With r²SCAN+rVV10, we obtain for C17H16Cl3N3O (space group P-1) a ΔEf of -0.07 eV atom⁻¹.